PBEsol predicts that MgO in the rock-salt structure with Be occupying 3 of the 16 Mg sites in the cell (energetically most favorable arrangement found, stress-free monoclinic cell (Cm)) (remark: not checked against measurements) has a theoretical band-gap energy of 4.40 eV.

HSE06 predicts that tetragonal (P42/nmc) ZrO2 with Pb on 3.12% of the cation sites and compensating vacancies on 1.56% of the O sites (stress-free, one quasi-random Zr31PbO63 cell) (remark: not checked against measurements; the tetragonal cell is distorted, and is tetragonal only on average) has a theoretical band-gap energy (counting any defect levels) of 4.49 eV.

HSE06 on r²SCAN+rVV10 geometries predicts that a perovskite superlattice with SrTiO3 and LaScO3 layered parallel to the (111) plane (2 cation planes alternating with 2, P1 cell under zero external stress) (remark: not checked against measurements) has a theoretical band-gap energy of 4.51 eV.

HSE06 gives wurtzite Al0.67Sc0.33N with Ca on 4.17% of the cation sites and O on 4.17% of the anion sites (stress-free, one quasi-random Al30Sc16Ca2N46O2 cell) (remark: this method missed its lab check) a theoretical band-gap energy (counting any defect levels) of 4.14 eV.

HSE06 on r²SCAN+rVV10 geometries gives La-doped tetragonal (P42/nmc) Hf0.5Zr0.5O2 with La on 6.25% of cation sites and compensating vacancies on 1.56% of O sites (epitaxially strained to the (111) plane of the polar phase at -1% biaxial strain, in its own lowest-energy orientation, single Hf15Zr15La2O63 SQS) (remark: not checked against measurements; the tetragonal cell is distorted, and is tetragonal only on average) a theoretical band-gap energy (counting any defect levels) of 5.65 eV.

r²SCAN+rVV10 gives a 180° domain wall lying on (10-10) in R3c LiNbO3 (X wall, -1% biaxial strain in the (0001) plane) (remark: not checked against measurements) a theoretical band-gap energy (of a single domain, on the supercell's k-mesh) of 4.02 eV, a theoretical band-gap energy (with the walls, on the supercell's k-mesh) of 3.20 eV, a VBM shift relative to a single domain of 0.20 eV and a conduction band edge relative to a single domain's of -0.63 eV.

LDA gives t-ZrO2 (P42/nmc) (epitaxial constraint: polar phase (111), biaxial strain +3%, orientation chosen by lowest energy for this phase) (remark: not checked against measurements) a theoretical band-gap energy of 3.97 eV.

r²SCAN+rVV10 predicts that the 180° domain wall on the (31-40) plane in wurtzite LiI (IDB* structure, kink-kink separation 3.5 cells, kink-mediated wall motion using the existing kinks, ε_biax = -3% (⊥ polar axis)) (remark: not checked against measurements; small changes of the gap are unreliable) has a theoretical band-gap energy (of a single domain, on the supercell's k-mesh) of 5.00 eV, a theoretical band-gap energy (with the walls, on the supercell's k-mesh) of 5.00 eV, a VBM shift relative to a single domain of 0.01 eV and a conduction band edge relative to a single domain's of 0.01 eV.